Simulation summary

- CTa2 [Fd-3m]: DFT-LDA calculated E_gap 0.00 eV; vs observed: CTa2 (hexagonal L'3 type, P63/mmc): band gap = 0 eV (a metal, no gap)
- rock-salt CaS [Fm-3m]: GW (G0W0@PBE) calculated smallest direct gap 5.061 eV; vs observed: smallest direct gap = 5.34 eV (NaCl structure, 2 K, at X)
- BaBrNSr [R3m], uniaxially strained by -1.2% along [0001]: GGA-PBEsol volume per atom 26.0 Å³/atom
- AsSb6SiZr10 [P-31m], uniaxially strained by +1% along [0001]: DFT-LDA DOS within ~0.4 eV of E_F 0.500 states/eV per atom, strain energy 1.140 meV atom⁻¹, tension-positive uniaxial stress 1.720 GPa
- Br4TlY [Cmmm], uniaxially strained by +1.5% along [001]: DFT-LDA volume per atom 35.4 Å³/atom
- Hf2TiVN4 [P4mm]: r²SCAN DOS within ~0.2 eV of E_F 0.494 states/eV per atom
- C15 LaNi2 [Fd-3m], +0.5% biaxial strain in the (111) plane: GGA-PBE a-axis length 7.387 angstrom, D_calc 8.445 g/cm^3, ⟨d_NN⟩ 2.750 angstrom, min. La–1NN distance 3.043 angstrom, d_max from La to its first coordination shell 3.201 angstrom, out-of-plane strain normal to (111) -0.520 %; vs observed: unstrained LaNi2 (MgCu2 type, Fd-3m): a = 7.387 Å
- ThCu2H2 [P6/mmm]: GGA-PBEsol DOS within ~0.2 eV of E_F 0.494 states/eV per atom